Simulation summary

When monoclinic BeP2 (beryllium diphosphide) (P21/c, No. 14) is calculated with hybrid DFT (HSE06), the shortest distance between two atoms is 2.123 Å. When monoclinic La3Rh4Ga2 (C2/m, No. 12) is calculated with DFT (r2SCAN), the shortest distance between two atoms is 2.537 Å. When monoclinic Ba2BiNbO6 (C2/m, No. 12) is calculated with hybrid DFT (HSE06), the shortest distance between two atoms is 1.989 Å. We ran hybrid DFT (HSE06) on monoclinic SrGeN2 (P21/c, No. 14) and found that its shortest distance between two atoms is 1.825 Å.